Simulation summary

According to HISS, As on Ga's site with added H near the interface of Al2O3 on cation-terminated In0.5Ga0.5As(001) (in In0.5Ga0.5As, 9.3 Å from the lower cation-terminated In0.5Ga0.5As(001)/Al2O3 interface (no. 2)) (remark: one site in one model; shallow levels aren't counted; the passivant doesn't stay bonded at the defect) has a sole stable charge state within the In0.5Ga0.5As band gap of 1 e.
At the PBEsol on rescaled r2SCAN geometries level, the P interstitial in tetragonal RuO2 [P42/mnm] (lowest-energy P interstitial, CN = 3 O, off-lattice displacement of host Ru, P referenced to gas-phase P2) (remark: not checked against measurements; run without spin, though r2SCAN would give the crystal moments) shows an E_sol (no ZPE) of -0.76 eV and a ZPE-corrected solution energy (ZPE from r2SCAN) of -0.66 eV.
According to RPBE//r2SCAN+rVV10, the etch step (*O)3SiF + HF(g) → (*O)2SiF2 + *OH (HF breaking the Si-O back bond) on α-quartz SiO2(10-10) with 7.6 vicinal silanols per nm² (A_cell = 1.31 nm²) (remark: not checked against measurements) has an energy change on adsorption of the intact reactant (negative if bound) of -0.29 eV and a product energy relative to the separated reactants of -0.09 eV.
According to PBEsol on r2SCAN geometries, an interstitial Mn impurity in hydrogenated silicon nitride dielectric (amorphous SiN:H, [H] = 20 at.%) (charge state q = 0, lowest-energy site per supercell, averaged over supercells) (remark: not checked against measurements; the glass is a bond-switching model; the guest binds to a flaw of the glass in some cells) has a dissolution energy relative to bulk Mn of 1.45 eV and an E_sol (ref. free Mn atom) of -3.10 eV.
According to DD-PBE0 on HSE06 geometries, a Mg-for-Al substitution in theta-Al2O3 (charge 0, spin 1/2, on the Al site with 6 O at a mean 1.93 Å, about C1 symmetry, nucleus: O with 2 Al at 1.83 to 1.96 Å and 1 Mg at 2.12 Å, with the most spin) (remark: HSE06, which gave the structure, may spread the hole too far) has a ¹⁷O Fermi contact term of -58.2 MHz, an anisotropic ¹⁷O hyperfine coupling constant b (A∥ = a + 2b) of -129 MHz, a ¹⁷O CQ of -15.0 MHz and a Voronoi atomic spin population ρ of 0.863 electrons.
At the rev-vdW-DF2 level, the elementary step cyclo[CH(SiI)CHCHCHCH]* → cyclo[CH(Si)CHCHCHCH]* + I* on ScSi(010) (Sc/Si termination, lattice parameters c < a < b) shows a stretched I-Si bond length in the TS geometry (bond breaking) of 3.58 Å, a ν‡ (magnitude of the imaginary frequency, fixed slab) of 16 cm⁻¹, a transition-state net Bader charge of the adsorbate of -1.32 e and a ΔZPE‡ (forward) of 0.00 eV.
At the rev-vdW-DF2 level, solid B3N3Cl6 (SMILES ClB1N(Cl)B(Cl)N(Cl)B(Cl)N1Cl) (molecular crystal, space group R3, 1 formula unit per primitive cell) (remark: this method missed its lab check on differences between like compounds) shows a ΔE_ZPE (gas minus crystal) of -2.6 kJ/mol.
At the TASK level, N_O point defect close to the interface of amorphous Al2O3 on amorphous In3GaZn2O8 (0.2 Å deep in the a-Al2O3 layer measured from interface 1, bonded to 3 Al) (remark: one site in one model; a metastable level in HSE06; the same calculation in HSE06 missed its lab check) shows a (+1/0) charge transition level above the a-In3GaZn2O8 VBM of 0.66 eV and a (0/-1) charge transition level above the a-In3GaZn2O8 VBM of 0.40 eV.
According to RPBE on rescaled r2SCAN geometries, (0001) cleavage through a layer of substitutional Mn on Ru sites in hexagonal Ru [P63/mmc] (manganese sheet concentration 3.95/nm², equivalent to 1 in every 4 primitive planar cells, neutral supercell, split at an interlayer distance of 2.13 Å) (remark: the same calculation in r2SCAN missed its lab check) has an E_seg per Mn atom (bulk → relaxed cleavage surface, negative values weaken cohesion) of -0.27 eV and a relative change in relaxed work of separation with respect to the pure crystal of -3.5 %.
At the LAK on r2SCAN geometries level, an O atom (bonded to 2 Ga and 1 Zn; to 1 In, 1 Ga and 1 Zn without the defect; 2.60 Å from the defect) at interstitial H (charge -1; as H on metal; nearest metals Zn at 1.8 Å, In at 1.9 Å, Ga at 2.9 Å, Zn at 2.9 Å and In at 3.1 Å) in amorphous In-Ga-Zn-O (In:Ga:Zn = 1:4:1) (remark: such values missed their lab check; a learned potential made the glass; usually not the lowest form at this charge; the sign means little, as η is near 1) shows an oxygen-17 quadrupolar coupling C_Q of 4.59 MHz.
According to HSE06+D3(BJ)//r2SCAN+rVV10, the Co_n cluster (n = 2) on Si(100)-(2×1) precovered with one OH + H pair per dimer, all OH on a single side of the dimer row (lowest energy found, reactions with the surface allowed) (remark: the same calculation in r2SCAN+rVV10 missed its lab check; an atom lies within the surface; it reacts with the surface, and a lower structure may well be missing) has an average adatom–adatom binding energy per atom of the cluster, isolated-adatom reference (positive = attractive) of -0.03 eV and a per-atom atomization energy of the supported cluster, to free atoms and the bare surface of 2.25 eV.
At the r2SCAN level, interstitial H in amorphous In-Sn oxide (In:Sn = 1:1) (charge +1, as a hydroxyl whose O is bonded to Sn at 2.04 Å, In at 2.18 Å, In at 2.24 Å, with the next O 1.77 Å from H) (remark: a learned potential made the glass; this method's wavenumbers just missed their lab check) shows an O-H stretching vibration wavenumber without anharmonic correction of 3186 cm⁻¹, a length of the O–H bond of 0.993 Å and a net Bader charge of H of 0.64 e.
According to rev-vdW-DF2, SiI4(ads) → SiI3(ads) + I(ads) on Si-terminated Mo5Si3(110) (remark: not checked against measurements) has a reaction energy at infinite separation of the adsorbed species of -0.57 eV.
According to LAK on r2SCAN geometries, a Zn atom (bonded to 4 O; 2.90 Å from the defect) at interstitial H (charge +1; as a hydroxyl; nearest metals Zn at 2.3 Å, Zn at 2.4 Å, In at 2.5 Å, In at 2.7 Å and Zn at 2.9 Å) in amorphous In-Zn oxide (In:Zn = 1:5) (remark: such values missed their lab check; a learned potential made the glass) has a ⁶⁷Zn C_Q of -20.6 MHz.
At the HSE06 level, the H interstitial near the interfaces of a ZrO2/SiO2/Si(001) gate stack (1.4 Å into the amorphous ZrO2 from interface 3, the second SiO2/ZrO2 interface, bound to 1 oxygen atoms in charge +1, to 2 zirconium atoms in charge -1) (remark: one site in one model; one charge is only metastable; the H stays a proton, with its electrons on the stack's own atoms; not converged with the cell's size; this method missed its lab check) shows a 0/-1 trap level above the silicon valence band edge of -0.33 eV, an Ec − E(0/-1), Si of 1.45 eV, a (0/-1) charge transition level above the a-ZrO2 VBM of 2.95 eV, a (0/-1) charge transition level below the CBM of amorphous ZrO2 of 2.12 eV, a (0/-1) charge transition level above the a-SiO2 VBM of 3.52 eV and a (0/-1) charge transition level below the CBM of amorphous SiO2 of 3.95 eV.
At the HSE06 ΔSCF on r2SCAN+rVV10 geometries level, a surface N atom (bonded to H and 2 Si, and to Zr of the adsorbate; 0.8 Å below the adsorbate-free surface's top heavy atom) beside intact adsorbed ZrCl4 on amorphous Si3N4 with 4.3 F and 4.3 NH per nm² (coverage 0.86 per nm²) (remark: its lab check passed, but had no case like this; one small patch, and a learned potential made the glass; the surface is metastable, as it has a lower form) shows a N 1s binding energy (referenced to the vacuum level of the adsorbate-free surface, calibrated to one measured line) of 403.51 eV and a ΔEB(N 1s) relative to the substrate line of 0.60 eV.
According to PBEsol ΔSCF on r2SCAN+rVV10 geometries, an F atom (in C4F5; bonded to C, and to Hf of the surface) of reacted hexafluorobutadiene (split into C4F5 (on Hf and O) and F (on Hf)) on surface-fluorinated monoclinic HfO2(001) bearing 7.6 bridging fluorine atoms per square nanometer (surface concentration Γ = 0.95 nm⁻²) (remark: not checked against measurements; one of several forms of this termination; the surface is metastable, as it has a lower form; other products may be lower) has an EB(F 1s) minus EB of F bonded to C in gaseous C4F6 (F–C 1.35 Å) of -0.32 eV.
According to PW6B95-D3(BJ)//ωB97X-D3(BJ), the exchange reaction TaH3Cl2(g) + BH3(g) → TaH4Cl(g) + BH2Cl(g) (remark: not checked against measurements) has an enthalpy of reaction at 298 K of 107.9 kJ/mol.
According to HSE06, a complex of a Li-for-Mg substitution and a N-for-O substitution in rock-salt MgO (charge +1, spin 1/2, about C1 symmetry, nucleus: O with 6 Mg at 2.09 to 2.16 Å, 2.77 Å from the atom with the most spin) (remark: this charge is never the stable one) has a smallest-magnitude principal value of the ¹⁷O hyperfine tensor of 1.35 MHz, a ¹⁷O A-tensor eigenvalue of intermediate magnitude of 1.42 MHz, a ¹⁷O HFC principal value Aii (greatest in magnitude) of -8.93 MHz and a core-polarization contribution to the ¹⁷O isotropic hyperfine coupling constant of 2.59 MHz.
At the G0W0@ωB97X-D3(BJ)//ωB97X-D3(BJ) level, gaseous TiH3 (name: titanium trihydride) (remark: not checked against measurements) shows a binding energy of occupied level 1 counted down from the HOMO, degenerate levels counted once of 9.1 eV, a binding energy of occupied level 2 counted down from the HOMO, degenerate levels counted once of 10.8 eV, a binding energy of occupied level 3 counted down from the HOMO, degenerate levels counted once of 10.8 eV, a binding energy of occupied level 4 counted down from the HOMO, degenerate levels counted once of 11.9 eV and a binding energy of occupied level 5 counted down from the HOMO, degenerate levels counted once of 12.0 eV.
At the harmonic transition-state theory on RPBE//rev-vdW-DF2 level, the elementary step CH3CH(CH3)N* → CH3C(CH3)N* + H* on the Al/Cu-terminated η2-CuAl(001) surface, with cell axes ordered b < c < a shows a log10(kf/s⁻¹) at 200 °C of 12.8, a log10(kf/s⁻¹) at 300 °C of 12.8, a log10(kf/s⁻¹) at 400 °C of 12.7 and a log₁₀(k_−1/s⁻¹), reverse step, per site with θ = 1 for each reacting adsorbate, T = 300 °C of 6.7.
According to HSE06 (partly with r2SCAN force constants) + T-matrix, a vacancy on the O sublattice of wurtzite ZnO (in the q = +2 charge state) (remark: not checked against measurements; the defect's scattering is probably a little low; a charged defect's resonance can depend on the cell's size; a lower structure may have been missed; this charge state may not be the stable one) has a lowest resonance frequency of phonon scattering from scattering phase shifts, sharp and broad resonances alike of 2.3 THz.
At the PBEsol level, B diffusion along the Σ5 (210)[001] symmetric tilt grain boundary in fcc Cu (remark: the same calculation in r2SCAN missed its lab check; may depend on the cell's width) shows a [1-20] diffusion activation energy, migration plus any defect formation of 1.54 eV, an activation energy in the easiest direction minus the bulk value of 0.09 eV and a minimum Qgb plus segregation energy, relative to lattice diffusion of -1.59 eV.
According to r2SCAN, a Ti-for-Zr substitution in monoclinic ZrO2 [P21/c] (spin magnetic moments of 0 and 1 μB in charge states 0 and -1, respectively) has a generalized coordinate change ΔQ, charge states 0/-1 of 1.38 amu^½ Å and a maximum ionic displacement between the 0 and -1 charge states of 0.13 Å.
At the r2SCAN level, an O atom (bonded to 3 Zn; 2.73 Å from the defect) at an O vacancy with one H 2.6 Å away (charge -1; as H on metal; the missing O was bonded to 1 Ga and 2 Zn; the metals nearest to the vacant site are Zn at 1.4 Å, Zn at 1.5 Å, Zn at 1.8 Å, Ga at 2.5 Å and Zn at 2.9 Å) in Ga-Zn-O in the amorphous phase (Ga:Zn at. ratio 1:5) (remark: not checked against measurements; a learned potential made the glass; it may ionize in a larger cell; metals trap two of the electrons, and in HSE06 such forms are almost never as stable as charge +1; without the cell's charged background, about 0.2 eV higher per unit of positive charge; with the core hole its sign may differ) shows an O 1s binding energy shift without final-state effects, relative to the O average in the defect-free film of -0.62 eV and an initial-state O 1s core-level shift (CLS) from the same atom's binding energy in the pristine structure of -0.21 eV.
At the r2SCAN with semicore states level, an O atom (bonded to 1 Ga and 3 Zn at 1.93 to 2.02 Å) in amorphous Ga-Zn oxide (Ga:Zn = 2:1) (defect-free, quenched sample 3) (remark: such values missed their lab check; a learned potential made the glass) shows an oxygen-17 quadrupolar coupling C_Q of -2.68 MHz.
According to binary-encounter-Bethe (BEB) theory on G0W0 levels//ωB97X-D3(BJ), gaseous SiPh(OMe)2 (name: dimethoxo(phenyl)silicon) (remark: not checked against measurements) has a total cross section for ionization by electron impact at 50 eV of 25.5 Å², a total cross section for ionization by electron impact at 70 eV of 27.0 Å², a total cross section for ionization by electron impact at 100 eV of 26.3 Å², a total cross section for ionization by electron impact at 200 eV of 20.9 Å², a total cross section for ionization by electron impact at 500 eV of 12.3 Å² and a total cross section for ionization by electron impact at 1000 eV of 7.44 Å².
According to r2SCAN, fluorine trapped by the carbon vacancy in hexagonal Ti2AlC [P63/mmc] (relative to the defect-free crystal, F adjacent to 6 Ti, HF as F source and H2 as by-product, pure C as reservoir for the removed C) (remark: not checked against measurements) has an E_sol (no ZPE) of 1.56 eV and a ZPE-corrected solution energy of 1.51 eV.
At the harmonic transition-state theory on rev-vdW-DF2 level, Co(CH2CHCH2)(CO)3* dissociation to Co(CH2CHCH2)(CO)2* and CO* on the Si-terminated CoSi2(111) surface at a precoverage of 8.1 Cl nm⁻² (slab cell with a surface area of 1.49 nm²) (remark: this method missed its lab check on clean surfaces' barriers; the surface itself rearranges; the layer rearranges into a higher form than its reference, and a lower one may exist; the barrier may be far too high, as the top wasn't joined to the reactant; no saddle, as the path falls straight to the products; may be too fast, as any rise to the separated fragments isn't counted) shows a log10(kf/s⁻¹) at 200 °C of 5.9, a log10(kf/s⁻¹) at 300 °C of 6.9 and a log10(kf/s⁻¹) at 400 °C of 7.5.
According to PBEsol on rescaled r2SCAN geometries, a suspended (100)-oriented film, 0.73 nm in thickness, of cubic PtAl [P213] (6 at. layers, each face Al/Pt-term. and cut 0.92 Å above next Al/Pt layer, ordered N(ads) on top face, 4.2 at./nm², T = 300 K, I ∥ lower-conductance in-plane <100>) (remark: not checked against measurements) has a ballistic electrical conductance per unit width with a rigid -0.2 eV shift of the Fermi level of 2.73 G₀/nm, a ballistic electrical conductance per unit width with a rigid -0.1 eV shift of the Fermi level of 2.50 G₀/nm, a ballistic electrical conductance per unit width with a rigid +0.1 eV shift of the Fermi level of 3.34 G₀/nm and a ballistic electrical conductance per unit width with a rigid +0.2 eV shift of the Fermi level of 2.86 G₀/nm.
According to r2SCAN+rVV10, one triplet O2 molecule in glassy Ta2O5 (at one cell's bottleneck, in a ring of 6 Ta and 6 O atoms, centred 1.72 Å from the nearest atom of the undisturbed glass, closest contact O to O 2.51 Å) (remark: not checked against measurements; a learned potential made the glass; the search can miss sites where the gas takes an electron or reacts) has an overall permeation barrier along the optimal minimum-energy path (MEP) through the glass, referenced to the isolated gas species of 0.75 eV, a diffusion activation energy ED (maximum along the most favourable pathway through the glass, measured from the most stable site) of 0.96 eV and a ΔE_ZPE for the barrier to permeation of 0.05 eV.
According to G0W0 from r2SCAN + r2SCAN relaxation energies, interstitial Ag in cubic SrTiO3 [Pm-3m] (remark: a lower state may be missing; less sure for a partly filled d or f shell; the host's gap is unsure; not converged with the cell's size; not checked against measurements) has a trap level Et − Ev (3+/2+) of 0.98 eV and a trap level Et − Ev (2+/1+) of 1.38 eV.